{"formula": "CaFeO2", "sg": "P4/mmm", "xc": "SCAN", "net spin moment [μB/atom]": 0.86}
{"formula": "WMoTe4", "sg": "P-6m2", "case": "-0.8% uniaxial strain along [1-100]", "xc": "vdW-DF-cx", "mean atomic volume [Å³ per atom]": 25.0}
{"formula": "GaB5P3As3", "sg": "P3m1", "case": "+0.5% uniaxial strain along [0001]", "xc": "r2SCAN meta-GGA", "density of states within about 0.4 eV of the Fermi energy [states/eV per atom]": 0.144}
{"formula": "Ba2LaFe3O9", "sg": "P-3m1", "case": "at 10 GPa", "xc": "SCAN", "density of states within about 0.4 eV of the Fermi energy [states/eV per atom]": 0.234, "spin polarisation near the Fermi level [%]": -22.66, "largest local magnetic moment (spin contribution) [Bohr magnetons]": 3.273}